Simulation summary

- ZB indium monophosphide, O–Be complex (O_{P}–Be_{In}), charge +2, Cs symmetry, atom: the defect's Be, with 1 O and 2 P as neighbours: DFT (r2SCAN) single-atom spring constant k_max along the stiffest direction with all other atoms clamped 22.6 eV/Å², on-site force constant along the intermediate principal axis (all other atoms fixed) 9.09 eV/Å², smallest eigenvalue of the on-site force-constant matrix with all other atoms held fixed 4.19 eV/Å²
- hydroxylated α-cristobalite SiO2(101) (single silanols, 4.9 OH/nm²), band of the antisymmetric deformation of CH3 bonded to Si (6 modes per cell) at the reacting site before the step O-SiMe3* + ZrCl4 → O-ZrCl3* + SiMe3Cl (earlier: SiMe3(NMe2) binds at O-H and loses NMe2 as HNMe2), simulation cell of 1.6 nm²: r2SCAN+rVV10 (remark: not checked against measurements) per-cell infrared absorption intensity for light polarized normal to the surface 9.4 km/mol
- hydroxylated monoclinic HfO2(001), with 7.6 bridging OH per nm², surface O atom (bonded to 2 Hf, and to Sn of the adsorbate; 0.1 Å below the adsorbate-free surface's top heavy atom) beside reacted Sn(NMe2)4 (turned into C8H25N4Sn (with H from the slab, on Hf and O)), coverage 0.95 per nm²: PBEsol ΔSCF on r2SCAN+rVV10 geometries (remark: its lab check passed, but had no case like this; other products may be lower) EB(O 1s) (adsorbate-free surface E_vac = 0, calibrated to one experimental line) 535.22 eV, binding energy offset of the oxygen 1s photoemission peak from the substrate's own peak -0.18 eV
- molybdenum (Im-3m), cleavage along a (100) plane doped with Fe at Mo sites, 2.52 Fe atoms/nm² (1 per 4 primitive surface cells), charge-neutral supercell, cleaved between atomic layers 1.58 Å apart: DFT (r2SCAN) (remark: r2SCAN probably overstates the clean faces' magnetism) largest magnetic moment on any atom after rigid separation by 0.25 Å 3.06 μ_B, largest magnetic moment on any atom after rigid separation by 0.45 Å 3.11 μ_B, largest magnetic moment on any atom after rigid separation by 0.65 Å 3.14 μ_B, largest magnetic moment on any atom after rigid separation by 0.9 Å 3.17 μ_B, largest magnetic moment on any atom after rigid separation by 1.4 Å 3.20 μ_B, largest local moment μ_max in the unrelaxed, widely separated halves 3.24 μ_B
- Cl/NH-terminated β-Si3N4(0001) (6.0 Cl/nm², 6.0 NH/nm²), etch step (*N)2(*NH)SiCl + HF(g) → (*N)(*NH)SiClF + *NH (HF breaking the Si-N back bond (to *N)), in-plane cell area of 1.50 nm²: r2SCAN+rVV10 (remark: one edge is a state of the slab's back) E_HOMO − E_vac of the slab before reaction -6.42 eV, vacuum-aligned LUMO level of the starting slab -1.85 eV
- incoming Cl atom adsorbed on Ru(0001) with 9.8 O per nm² already on the surface, A = 1.02 nm²: rev-vdW-DF2 (remark: this method missed its lab check on clean surfaces) ΔE_ads (negative for stable adsorption) -3.22 eV, weakening of adsorption relative to the clean surface (positive if weaker) 0.81 eV
- wurtzite gallium mononitride (P63mc), Zn–Cd complex (Zn_{Ga}–Cd_{Ga}), charge 0, spin 1, about C1 symmetry, nucleus: Ga with 4 N at 1.93 to 1.95 Å, 4.8 Å from the atom with the most spin: DD-PBE0 on HSE06 geometries (remark: the isotropic part lacks core polarization) gallium-69 contact hyperfine constant -38.4 MHz, anisotropic part (A∥ − a_iso)/2 of the ⁶⁹Ga hyperfine interaction 0.89 MHz
- non-crystalline ZrO2, reaction Zr-O + HBr → Zr-Br + H-O of one molecule with one Zr-O bond, local geometry of one site selected for a low transition state: Zr–O 1.96 Å, Zr–O–Zr 146°, 6 O nearest neighbours at the attacked Zr, 2 Zr at the leaving O: r2SCAN+rVV10 (remark: a learned potential made the glass) calculated supercell bandgap at the Γ point prior to insertion of the molecule 4.16 eV, calculated Γ-point band gap of the supercell in the pre-reaction complex 3.96 eV, calculated E_LUMO − E_HOMO at Γ for the TS cell 3.90 eV, calculated cell bandgap at the Γ point after the reaction 3.70 eV
- PtSSe on ZrS2 with the Se plane at the interface (Se-Pt-S upward), sliding from AbC AcB to AbC BaC stacking, stacking sequence read from the bottom up, capital letters denote anions, lattice-matched by strain: optB86b-vdW (remark: not checked against measurements) lattice parameter 3.639 Å, change in the electrostatic potential discontinuity, top-side minus bottom-side vacuum -119.6 mV, reversible 2D polarisation P⊥ (half the absolute change in perpendicular dipole moment per unit area) 0.529 pC/m
- amorphous 1:1:4 indium-gallium-zinc oxide, O atom (bonded to 1 Ga and 3 Zn; 2.44 Å from the defect) at an O vacancy holding one H (charge +1; as H on metal; the missing O was bonded to 2 In and 2 Zn; nearest metals In at 1.9 Å, Zn at 2.0 Å, Zn at 2.2 Å, In at 3.0 Å and Ga at 3.0 Å): DFT (r2SCAN) (remark: not checked against measurements; a learned potential made the glass; without the cell's charged background, about 0.2 eV higher per unit of positive charge; with the core hole its sign may differ) ΔEB(O 1s, initial state) with respect to the pristine-film O average 0.82 eV, O 1s BE shift (initial state only, same atom, defective minus pristine) 0.89 eV
- tetragonal rutile tin(IV) oxide, Hg on the Sn site, M_tot = 2 μ_B at q = 0, M_tot = 1 μ_B at q = -1: HISS (remark: such values missed their lab check) full width at half maximum of the emission band at 0 K for electron capture at charge 0 0.48 eV, free-to-bound emission linewidth at 0 K (hole capture in charge state -1) 0.49 eV
- adsorbate-free Pt(111) surface, ordered monolayer of the carboxylic acid C12H22O2 (R-COOH → RCOO* + ½ H2, R = undec-10-enyl), packing density 3.75 molecules/nm², 1 per supercell: rev-vdW-DF2 (remark: this kind of calculation missed its lab check; such changes were mostly too negative) work function shift ΔΦ on coating -1.68 eV
- an extra Mn atom in amorphous HfO2, mean over cells' lowest sites: DFT (r2SCAN) (remark: not checked against measurements; a learned potential made the glass) (4+/3+) transition level above the valence band 0.61 eV, (3+/2+) triple donor level above the valence band 1.54 eV
- non-crystalline Ta2O5 with 4.7 surface OH per nm², reaction O-H* + AlCl3 → O-AlCl2* + HCl (first ligand exchange), surface supercell of 1.27 nm²: ωB97M-V//r2SCAN+rVV10 (remark: not checked against measurements; one patch of a glass that a learned potential made) energy of the separated products relative to the separated reactants -1.77 eV, reaction energy at the most stable site found, from separated reactants to separated products -2.06 eV, pre-desorption reaction energy, from separated reactants to adsorbed products -2.20 eV, energy required to desorb the gaseous product 0.44 eV
- gaseous Te(iPr)F, name: fluoro(isopropyl)tellurium: binary-encounter-Bethe (BEB) theory on G0W0 levels//ωB97X-D3(BJ) (remark: not checked against measurements) ionization rate constant Kiz for Maxwellian electrons at Te = 2 eV 6.7e-16 m³/s, ionization rate constant Kiz for Maxwellian electrons at Te = 3 eV 4.2e-15 m³/s, ionization rate constant Kiz for Maxwellian electrons at Te = 5 eV 2.3e-14 m³/s, ionization rate constant Kiz for Maxwellian electrons at Te = 10 eV 1.1e-13 m³/s
- Si2N2O/Si(001) interface, Si dangling bond (backed by three Si, a centre of the Pb family) with added OH near the interface, 0.9 Å on the silicon side of interface no. 1: DFT (r2SCAN) (remark: one site in one model; shallow levels aren't counted; a lower structure may be missing; its depth differs with its charge) equilibrium charge state for any Fermi level position in the Si gap 0.00 e